First-principles data

DFT-r2SCAN gives O6 Ta2 V1 (P4$_2$/mnm) (+3% biaxial (001) strain at constant perpendicular cell length) (remark: not the ground state) a net moment of 0.33 μB/atom.
TASK gives Co1 Ni2 Sn1 (P4/mmm) a net moment of 0.53 μB/atom.
MVS gives Ni2AuZn (P4/mmm) (at 2.5 GPa) a net moment of 0.17 μB/atom.
TM predicts that C$_4$H$_{16}$Cl$_4$FeN$_2$ (P2$_1$/c) has a net moment of 0.15 μB/atom.
vdW-DF-cx predicts that C$_{14}$H$_{10}$Br$_4$FeS$_9$ (P$\bar{1}$) (pressurized to 4 GPa) has a net moment of 0.13 μB/atom.
DFT (LDA) predicts that B1 Pt6 Ti2 (Fm$\bar{3}$m) has a net moment of 0.27 μB/atom.
MS2 gives Co5 Pb1 (Cmmm) a net moment of 1.36 μB/atom.
vdW-DF-cx predicts that Mn1 Pb1 Sc1 (Pnma) has a net moment of 0.00 μB/atom.